Calculated properties

* Li2Mn3F8 (R-3m, no. 166): r2SCAN+U volumetric mass density 3.42 g/cm^3, decomposition energy (negative if stable) 69 meV per atom
* Tm2In3 (P4/m, no. 83): r2SCAN meta-GGA volumetric mass density 9.09 g/cm^3, decomposition energy (negative if stable) 26 meV per atom, density of states at the Fermi level 0.55 per eV per atom
* K2Ti2O5 (C2/m): r2SCAN meta-GGA volumetric mass density 3.01 g/cm^3, decomposition energy (negative if stable) 0 meV per atom, cohesive energy Ec 5.71 eV per atom
* C2H6Se2 (Fdd2, no. 43): r2SCAN+D4 volumetric mass density 2.49 g/cm^3, decomposition energy (negative if stable) 94 meV per atom
* NdPt2In7 (I4/mmm, no. 139): r2SCAN+rVV10 volumetric mass density 9.66 g/cm^3, decomposition energy (negative if stable) -16 meV per atom, density of states at the Fermi level 0.29 per eV per atom
* Tb2Al3Ge4 (Cmce): r2SCAN meta-GGA volumetric mass density 6.62 g/cm^3, decomposition energy (negative if stable) 56 meV per atom, density of states at the Fermi level 0.23 per eV per atom
* Y5Mo2O12 (C2, no. 5): r2SCAN+U volumetric mass density 5.48 g/cm^3, decomposition energy (negative if stable) -6 meV per atom
* Y2Fe5Ni3B2 (P6mm, no. 183): r2SCAN meta-GGA volumetric mass density 7.03 g/cm^3, decomposition energy (negative if stable) 21 meV per atom, cohesive energy Ec 5.11 eV per atom, density of states at the Fermi level 0.39 per eV per atom
* Ba2SrO3 (Immm, no. 71): r2SCAN meta-GGA volumetric mass density 5.71 g/cm^3, decomposition energy (negative if stable) 21 meV per atom, cohesive energy Ec 5.20 eV per atom
* half-Heusler TaRhSn: r2SCAN meta-GGA volumetric mass density 11.47 g/cm^3, decomposition energy (negative if stable) -109 meV per atom, cohesive energy Ec 6.03 eV per atom
* ScIr2Si2 (I4/mmm, no. 139): r2SCAN meta-GGA volumetric mass density 10.33 g/cm^3, decomposition energy (negative if stable) -4 meV per atom, cohesive energy Ec 6.57 eV per atom, density of states at the Fermi level 0.38 per eV per atom
* Fe5Si2B (I4/mcm): r2SCAN meta-GGA volumetric mass density 6.85 g/cm^3, decomposition energy (negative if stable) 45 meV per atom, cohesive energy Ec 5.08 eV per atom, density of states at the Fermi level 0.71 per eV per atom
* Ho2V2O7 (Fd-3m, no. 227): r2SCAN meta-GGA volumetric mass density 7.32 g/cm^3, decomposition energy (negative if stable) 50 meV per atom
* Sb4Se3S3 (Pmc2_1, no. 26): r2SCAN+rVV10 volumetric mass density 5.09 g/cm^3, decomposition energy (negative if stable) 1 meV per atom, cohesive energy Ec 3.15 eV per atom
* Cs2PbCl6 (caesium hexachloroplumbate(IV)) (Fm-3m, no. 225): r2SCAN+rVV10 volumetric mass density 4.09 g/cm^3, decomposition energy (negative if stable) -67 meV per atom, cohesive energy Ec 3.08 eV per atom
* B1 sodium fluoride: r2SCAN meta-GGA volumetric mass density 2.88 g/cm^3, decomposition energy (negative if stable) -623 meV per atom, cohesive energy Ec 3.93 eV per atom [measured: density = 2.79 g/cm³ (villiaumite, cubic), cohesive energy = 3.95 eV per atom]
* BaLaF5 (C2/c, no. 15): r2SCAN meta-GGA volumetric mass density 5.33 g/cm^3, decomposition energy (negative if stable) 30 meV per atom, cohesive energy Ec 5.83 eV per atom
* Cs2K4Zn2O5 (P4_2/mnm, no. 136), spin polarization neglected: r2SCAN+rVV10 volumetric mass density 3.90 g/cm^3, cohesive energy Ec 3.23 eV per atom
* Mn6AlGe (P4/mmm, no. 123): r2SCAN meta-GGA volumetric mass density 6.39 g/cm^3, decomposition energy (negative if stable) 4 meV per atom, cohesive energy Ec 3.52 eV per atom, density of states at the Fermi level 0.49 per eV per atom
* BaMnF5 (P2_12_12_1, no. 19): r2SCAN+U volumetric mass density 4.79 g/cm^3, decomposition energy (negative if stable) -27 meV per atom
* ZnBe3Se4 (I-42m, no. 121): r2SCAN meta-GGA volumetric mass density 4.59 g/cm^3, decomposition energy (negative if stable) 15 meV per atom, cohesive energy Ec 3.77 eV per atom
* benitoite-type BaSi4O9: r2SCAN meta-GGA volumetric mass density 3.80 g/cm^3, decomposition energy (negative if stable) 9 meV per atom, cohesive energy Ec 6.41 eV per atom
* BeGeP2 (I-42d, no. 122): r2SCAN meta-GGA volumetric mass density 3.41 g/cm^3, decomposition energy (negative if stable) -41 meV per atom, cohesive energy Ec 3.95 eV per atom
* Al4SiC4 (Pnma, no. 62): r2SCAN meta-GGA volumetric mass density 3.04 g/cm^3, cohesive energy Ec 5.70 eV per atom [measured: Al4SiC4 (hexagonal, P63mc): density = 3.03 g/cm³]
* α-quartz SiO2 (P3121): r2SCAN meta-GGA volumetric mass density 2.63 g/cm^3, decomposition energy (negative if stable) -390 meV per atom, cohesive energy Ec 6.47 eV per atom [measured: density = 2.65 g/cm³ (β-quartz (low-temperature form, trigonal), 293 K), cohesive energy = 434 kcal/mol (quartz)]
* Fe3Al (Fm-3m): r2SCAN meta-GGA volumetric mass density 6.70 g/cm^3, decomposition energy (negative if stable) 46 meV per atom, cohesive energy Ec 4.54 eV per atom, density of states at the Fermi level 1.13 per eV per atom [measured: density = 6720 kg/m³ (DO3, nominal Fe3Al, alloy listed with about 2.5 wt% Cr and 1 wt% Nb)]
* Cs2Li2GeO4 (Ibam): r2SCAN meta-GGA volumetric mass density 4.77 g/cm^3, cohesive energy Ec 4.12 eV per atom
* Li2RhGa (Fm-3m, no. 225): r2SCAN meta-GGA volumetric mass density 6.20 g/cm^3, decomposition energy (negative if stable) 212 meV per atom, cohesive energy Ec 3.14 eV per atom, density of states at the Fermi level 0.34 per eV per atom
* CuAu-type NiPt: r2SCAN meta-GGA volumetric mass density 16.06 g/cm^3, decomposition energy (negative if stable) -14 meV per atom, cohesive energy Ec 5.30 eV per atom, density of states at the Fermi level 1.01 per eV per atom
* SrCo4O8 (C2/m, no. 12): r2SCAN+U volumetric mass density 4.68 g/cm^3, decomposition energy (negative if stable) 29 meV per atom
* CdZnSe2 (P-4m2, no. 115): r2SCAN+rVV10 volumetric mass density 5.52 g/cm^3, decomposition energy (negative if stable) 14 meV per atom, cohesive energy Ec 2.87 eV per atom
* BaBe3O4 (P-62c): r2SCAN meta-GGA volumetric mass density 4.39 g/cm^3, decomposition energy (negative if stable) 9 meV per atom, cohesive energy Ec 6.04 eV per atom